Calculated properties

With EAM (force field), we obtain for tetragonal Ti$_{6}$AgAu [P4/mmm] (ordered P4/mmm structure with 67% unlike-atom pairs) a volume of 18 A^3/atom. With DFT-LDA, we obtain for rhombohedral ScZnAlO$_{4}$ [R3m] (-1.5% (0001) biaxial strain) a ΔE vs. the undeformed cell of 5.446 meV per atom and an average of the two in-plane principal stresses (tension taken as positive) of -5.395 GPa. With GGA-PBEsol, we obtain for orthorhombic WCu [Pmma] a ρ$_{calc}$ of 15.08 g/cm³, a mean NN distance of 2.617 Å, a cell parameter a of 4.339 Å, a b of 2.683 Å, a c of 4.682 Å and an average nearest-neighbor distance at the 12-coordinate Cu site of 2.677 Å. Calculations on monoclinic ZrSiC$_{2}$ [Cm] with GGA-PBE yield a distance from silicon to the closest atom in its first coordination shell of 1.806 Å and a maximum first-shell bond length around silicon of 2.028 Å. With GGA-PBE, we obtain for tetragonal Sr$_{2}$CaCl$_{6}$ [I4/mmm] an average electron effective mass of 0.44 m₀. With r2SCAN meta-GGA, we obtain for monoclinic NbSi$_{7}$C$_{8}$ [Cm] a calculated energy band gap of 0.0 eV. Calculations on a sheet of ordered In$_{0.5}$Ga$_{0.5}$Se (ε = +3.2% along the shortest lattice translation, zero transverse strain) with PET-MAD-S 1.6 (machine-learned potential) yield a ΔE vs. the undeformed cell of 6.345 meV per atom and a uniaxial membrane stress (negative in compression) of 1.855 N/m. Calculations on ScInGa2O6 [P-3m1] (-1% biaxial strain in the (0001) plane) with GGA-PBEsol yield a cell parameter a of 3.277 Å, a c of 12.01 Å, a ρ$_{calc}$ of 5.877 g/cm³, a mean NN distance of 1.975 Å, a distance from oxygen to the closest atom in its first coordination shell of 1.892 Å and a maximum first-shell bond length around oxygen of 2.180 Å.